First-principles data

non-crystalline HfO2 with 6.7 surface OH groups per square nanometer, reaction [C6H5O3P]H* + Hf(NMe2)4 → [C6H5O3P]Hf(NMe2)3* + HNMe2 (Hf(NMe2)4 = tetrakis(dimethylamido)hafnium) at a full inhibitor layer of phenylphosphonic acid (bound by PhPO3H2 + OH* → PC6H5O3* + H* + H2O; 3.3 per nm²), less one molecule per cell,, 1.19 nm² surface unit cell, gas-phase pressure of 10 Pa / transition-state theory on ωB97M-V//r2SCAN+rVV10 (remark: not checked against measurements; an upper limit; one patch of a glass that a learned potential made; the reference layer relaxed to a lower form; with estimated vibrations) / lg(r_net / s⁻¹) per site, competing pathways excluded, T = 150 °C 4.1 / lg(r_net / s⁻¹) per site, competing pathways excluded, T = 250 °C 4.1 / lg(r_net / s⁻¹) per site, competing pathways excluded, T = 350 °C 4.0
pristine (100) surface of TiN, reaction [C5H7O2]* + MoF6 → F* + [C5H7O2]MoF5* at a full inhibitor layer of acetylacetone (enol) (bound by Hacac → C5H7O2* + ½ H2; 3.4 per nm²), 1.78 nm² surface unit cell, gas-phase pressure of 10 Pa / transition-state theory on optB88-vdW//r2SCAN+rVV10 (remark: not checked against measurements; each molecule is taken to wait as the bound ion; from a constrained structure, not a true saddle; its electronic state is in doubt; the adsorbed precursor is ionized, so this holds only at about one per cell; the final products' energy is unknown; with estimated vibrations) / lg(r_net / s⁻¹) per site, competing pathways excluded, T = 250 °C -19.1 / lg(r_net / s⁻¹) per site, competing pathways excluded, T = 400 °C -12.4 / lg(r_net / s⁻¹) per site, competing pathways excluded, T = 550 °C -8.5